Calculations on Mg at the Σ9 (221)[1-10] symmetric tilt grain boundary in fcc Ir (occupying Ir lattice sites, 1.13 solutes per nm²) with r2SCAN meta-GGA yield a minimum Mg-Ir internuclear distance of 2.69 Å, a q_Bader(Mg solute) of 1.65 e and a dilation normal to the GB plane relative to the clean GB of 0.00 Å.